{"formula": "NbNiSn (110)", "sg": "#216", "case": "8.4 Å thick", "xc": "PBEsol", "remark": "doubtful", "N(E) within ~0.2 eV of EF [states/eV per atom]": 0.581}
{"formula": "ZrRh5Al4", "case": "thin (101)-oriented layer, approximately 9 Å thick, indexed in the ordered unit cell, with In on the outermost Al sites", "xc": "HSE06", "N(E) within ~0.2 eV of EF [states/eV per atom]": 0.342}
{"formula": "PtCu6 (101)", "sg": "#139", "case": "8.0 Å thick", "xc": "HSE06", "N(E) within ~0.2 eV of EF [states/eV per atom]": 0.281}
{"formula": "CaNiIn2", "sg": "#63", "xc": "AM05", "N(E) within ~0.2 eV of EF [states/eV per atom]": 0.466}
{"formula": "LaPdGeP (100)", "sg": "#129", "case": "10.4 Å thick", "xc": "HSE12s", "N(E) within ~0.2 eV of EF [states/eV per atom]": 0.489}
{"formula": "Pt3Sn (0001)", "sg": "#194", "case": "9.2 Å thick", "xc": "HSE06", "N(E) within ~0.2 eV of EF [states/eV per atom]": 0.361}
{"formula": "hexagonal ScRuSi (10-10)", "case": "17.8 Å thick", "xc": "HISS+SOC", "N(E) within ~0.2 eV of EF [states/eV per atom]": 0.200}
{"formula": "VWMo2Si8 (010)", "sg": "#35", "case": "11.7 Å thick", "xc": "PBEsol", "N(E) within ~0.2 eV of EF [states/eV per atom]": 0.539}